amorphous In-Zn oxide (In:Zn = 5:1), In atom (bonded to 5 O; to 4 O without the defect; 2.99 Å from the defect) at interstitial H (charge -1; as a hydroxyl; nearest metals In at 2.6 Å, In at 2.7 Å, In at 2.7 Å, In at 3.0 Å and In at 3.1 Å) by LAK on r2SCAN geometries (remark: such values missed their lab check, which had only other elements; a learned potential made the glass; it may ionize in a larger cell; metals trap two of the electrons, and in HSE06 such forms are almost never as stable as charge +1; includes a lasting rearrangement of the glass) -> quadrupole coupling constant C_Q of ¹¹⁵In -313 MHz